First-principles data

1. Ag3AlCu12 (Immm): PET-OMAD-S (machine-learned potential) (remark: doubtful) energy of mixing from Cu3Al and Cu3Ag in the Immm structure 4.185 meV/atom